First-principles data

With DFT-r2SCAN, we obtain for intermetallic TaMo3 in P4/nmm a V/N of 16.2 Å3/atom.
Calculations on the lithium gallium arsenide LiGaAs in P-3m1 (temperature: 300) with Boltzmann equation in PET-MAD, on a structure that the potential relaxed and DFT didn't yield a Tr(κ_L)/3 at room temperature (BTE, ML interatomic potential) of 8.79 W/m-K, a lattice thermal conductivity along the most conductive direction at room temperature from the Boltzmann transport equation with a machine-learned potential of 8.86 W/m-K, a lowest principal lattice thermal conductivity (LTC) at room temperature from a phonon BTE calculation with a machine learning potential (MLP) of 8.64 W/m-K, an anisotropy factor κ_lat(max)/κ_lat(min) at room temperature from the BTE with MLIP force constants of 1.02, a MLIP-BTE average κ_lat at room temperature with no isotope scattering of 8.85 W/m-K and a mean relative phonon linewidth at room temperature (BTE, machine-learning potential) of 1.69 %.
Calculations on monoclinic double perovskite Pb2CoTeO6 in P21/c (start: r²SCAN) with spin-polarised G0W0 from r²SCAN yield an E(lowest empty d) − E_CBM (G0W0, r2SCAN starting point) of 0.00 eV.
With DFT-r2SCAN, we obtain for the lanthanum niobium oxide LaNb3O8 in Amm2 a R(58.4 nm) from TDDFT of 5.6 %, a R(30.4 nm) from TDDFT of 1.53 %, an attenuation length at a wavelength of 58.4 nm from time-dependent DFT of 9.4 nm and an attenuation length at a wavelength of 30.4 nm from time-dependent DFT of 11.6 nm.
Calculations on the tantalum tungsten osmium antimonide Ta8WOsSb2 in P-4m2 with r²SCAN+rVV10 yield a calculated density of 16.31 g cm⁻³, an energy relative to competing phases of 81 meV per atom, an atomization energy per atom of 7.61 eV atom⁻¹ and a total density of states (TDOS) at E_F of 0.67 per eV per atom.
With DFT-HSE06, we obtain for CaHf6TiCo6PtSb7As in R3m a thermal-conductivity-weighted median phonon mean free path at room temperature from HSE06 BTE calculations of 38.0 nm and a 4-phonon scattering normalised by total scattering for heat-transporting modes at room temperature (phonon Boltzmann equation, HSE06 hybrid DFT) of 3.2 %.
Calculations on the lithium calcium oxide Li2CaO2 in P-3m1 (temperature: 300, grain: 20) with DFT-r2SCAN yield a phonon thermal conductivity along the c axis at room temperature from r2SCAN Boltzmann transport calculations of 8.34 W/m-K.
With r²SCAN+rVV10, we obtain for the (10-10) surface of Cs2S2O6 in P63mc a specific surface energy of 0.29 J m-2.
Calculations on Co3(C2O4)(SeO3)2 in C2/m with r²SCAN+U yield a calculated density of 4.12 g cm⁻³ and an energy relative to competing phases of 102 meV per atom.
With DFT-r2SCAN, we obtain for the silver magnesium tin sulfide Ag2MgSnS4 in I-4 a calculated density of 4.23 g cm⁻³, an energy relative to competing phases of 5 meV per atom and an atomization energy per atom of 3.48 eV atom⁻¹.
With DFT-r2SCAN, we obtain for SrSnF4 in P4/nmm a calculated density of 4.91 g cm⁻³, an energy relative to competing phases of 27 meV per atom and an atomization energy per atom of 4.74 eV atom⁻¹.
Calculations on magnesium sulfide (MgS) in F-43m (temperature: 300) with DFT-HSE06 yield a HSE06 κ_ph(300 K) along the crystallographic c axis from the Peierls–Boltzmann equation of 42.27 W/m-K.